Formula; Symmetry; System; Functional; Magnetization M [Bohr magnetons per atom]; observed
BaSrCrNbO6; F-43m; ferromagnetic; DD-RSH-CAM; 0.3; -
FeNi3; I4/mmm; -; mBEEF; 1.3; Fe0.25Ni0.75 (Pm-3m): saturation moment per atom = 1.22 μB (single crystal, 300 K, atomically ordered, volume magnetization)
V2Se3Te; P-6m2; -; PBEsol+SOC; 0.3; -
SrIrCo; Imma; -; PBEsol; 0.5; -